Computed values

PET-OMAD-S (machine-learned potential) gives Mg2FeH6 in Fm-3m (pressure: 20 GPa) a polycrystalline longitudinal elastic wave velocity v_l of 9.018 km/s, an isotropic aggregate V_S of 5.419 km/s and a Debye temperature from elastic wave velocities of 988.6 K.
GFN1-xTB (tight binding) gives Be4Te3O in P-43m a polycrystalline longitudinal elastic wave velocity v_l of 5.458 km/s, an isotropic aggregate V_S of 3.235 km/s and a Debye temperature from elastic wave velocities of 407.0 K.
hybrid DFT (HSE06) predicts that Na2Be2AsP in C2/m has a polycrystalline longitudinal elastic wave velocity v_l of 6.248 km/s, an isotropic aggregate V_S of 3.840 km/s and a Debye temperature from elastic wave velocities of 482.3 K.
PET-MAD-S 1.6 (machine-learned potential) predicts that Ag7In in Fm-3m has a polycrystalline longitudinal elastic wave velocity v_l of 3.330 km/s, an isotropic aggregate V_S of 1.587 km/s and a Debye temperature from elastic wave velocities of 202.9 K.